Computed values

[DFT-PBEsol] CrSeO4 (C2/c): largest spin moment on one atom = 3.533 μB
[DFT (LDA)] Cs2NaCrF6 (Fm-3m): largest spin moment on one atom = 2.391 μB
[hybrid DFT (HSE06)] FeInGaO4 (R3m) (remark: not the ground state): largest spin moment on one atom = 3.623 μB
[DFT (r2SCAN)] Na6Li2CrO6 (R-3): largest spin moment on one atom = 2.150 μB